First-principles data

[DFT-PBEsol] O6PbSrTi2 (#38), in the BaSrTi2O6 lattice (remark: without LO-TO splitting): highest optical phonon frequency at Γ = 693 cm⁻¹
[PET-OMAD-S (machine-learned potential)] HfO4Sn (#65) (remark: without LO-TO splitting): highest optical phonon frequency at Γ = 749 cm⁻¹
[MACE-MPA-0+D3(BJ) (machine-learned potential)] Sr2HfTiO6 (Amm2) (remark: without LO-TO splitting): highest optical phonon frequency at Γ = 800 cm⁻¹
[PBE+D3(BJ)] GeSSe (#156), biaxially strained by -1.6% in the (0001) plane (remark: without LO-TO splitting): highest optical phonon frequency at Γ = 360 cm⁻¹
[SevenNet-l3i5 (machine-learned potential)] BiGaIn2O6 (#146) (remark: without LO-TO splitting): highest optical phonon frequency at Γ = 565 cm⁻¹
[GFN1-xTB (tight binding)] MoS4Ti (#187) (remark: doubtful: it relaxed to a cell whose proportions differ from the given one's by over 8%; without LO-TO splitting): highest optical phonon frequency at Γ = 395 cm⁻¹
[PET-MAD-S 1.6 (machine-learned potential)] O8Sn3Ti (#71), [100] axis strained uniaxially by -1.5% (remark: without LO-TO splitting): highest optical phonon frequency at Γ = 773 cm⁻¹
[DFT-PBEsol] Co3Ir2Si10 (#166) (remark: without LO-TO splitting): highest optical phonon frequency at Γ = 375 cm⁻¹
[MACE-MPA-0 (machine-learned potential)] KNbO2S (P4mm) (remark: without LO-TO splitting): highest optical phonon frequency at Γ = 474 cm⁻¹
[MACE-MPA-0 (machine-learned potential)] MoNaS3 (#221), under 6 GPa pressure (remark: without LO-TO splitting): highest optical phonon frequency at Γ = 400 cm⁻¹
[PET-OMAD-S (machine-learned potential)] B2 VRu (Pm-3m) (remark: without LO-TO splitting): highest optical phonon frequency at Γ = 162 cm⁻¹
[MACE-MPA-0+D3(BJ) (machine-learned potential)] Al2BaO6Zr (#123) (remark: without LO-TO splitting): highest optical phonon frequency at Γ = 851 cm⁻¹